Simulation summary

| Compound | Space group | Case | Theory | Remark | Result |
|---|---|---|---|---|---|
| Ir grain-boundary diffusion in fcc Rh along the Σ5 (210)[001] symmetric tilt boundary | - | - | GGA-PBEsol | the same calculation in r2SCAN missed its lab check | [001] diffusion activation energy, migration plus any defect formation 2.38 eV; [1-20] diffusion activation energy, migration plus any defect formation 2.70 eV |
| MoF6* ⟶ MoF5* + F* on a 14.8 nm⁻² F-precovered, Si-terminated Mo3Si(110) surface | - | surface cell area 1.35 nm² | optB88-vdW//rev-vdW-DF2 | the same calculation in rev-vdW-DF2 missed its lab check on clean surfaces' barriers; the layer has a lower arrangement that the search missed; the saddle has no imaginary mode on a rigid slab; the surface itself rearranges; the layer rearranges into a higher form than its reference, and a lower one may exist; may include a further rebuilding of the surface; it binds differently on the clean surface | TS energy shift, covered minus clean surface, gas-referenced 1.22 eV |
| RhSi | Pnma | S migration by the interstitial mechanism, on the way S takes a site of Si and pushes that atom out | r²SCAN | not checked against measurements | migration energy Em along [010] excluding zero-point energy 1.37 eV; ZPE-corrected diffusion barrier along [010] 1.33 eV |
| amorphous In-Ga-Zn oxide (In:Ga:Zn = 1:2:1) | - | O atom (bonded to 2 Ga and 2 Zn; 3.94 Å from the defect) at interstitial H (charge -1; as H on metal; nearest metals Ga at 1.6 Å, Zn at 2.1 Å, In at 2.8 Å, Zn at 3.0 Å and Zn at 3.2 Å) | HSE06 on r2SCAN geometries | such values missed their lab check; a learned potential made the glass; usually not the lowest form at this charge | oxygen-17 quadrupolar coupling C_Q 1.69 MHz |
| W on Ga's site near the interface of amorphous Al2O3 on amorphous InGaZnO4 | - | 0.6 Å into the amorphous InGaZnO4 from interface 2, at a site bonded to 5 O, Fermi level at the VBM of amorphous InGaZnO4, against bcc W and α-Ga | HISS | one site in one model; an unsure charge correction; a hybrid's energy for a metal is a doubtful reference; not checked against measurements | formation energy for a defect charge of +2 -6.37 eV |
| c-boron phosphide | - | Mn at the B position | r2SCAN with HSE06 band edges | a further charge may be stable; this method missed its lab check | upper limit of the stable charge-state range 1 e |
| polar orthorhombic ZrO2 (space group Pca2_1) with 6.25% of the cations replaced by La and 3.12% of the anions replaced by Cl | - | unstressed, disorder represented by a single Zr30La2O62Cl2 quasirandom cell | GGA-PBEsol | - | mean static relative permittivity at constant strain 27.7; clamped static relative permittivity along a (long axis) 24.0; static relative permittivity εr along the b axis at constant strain 30.1; ε33^S (static, polar axis c) 29.1 |
| luzonite Ga3AlAs4 | - | Be at the Ga position, ordered alloy, elemental reference states for all atomic chemical potentials | rev-vdW-DF2 with HSE06 band edges | not checked against measurements | energy of defect formation with the Fermi level at the gap centre 0.07 eV; favored charge state for the Fermi level at the gap center -1 e |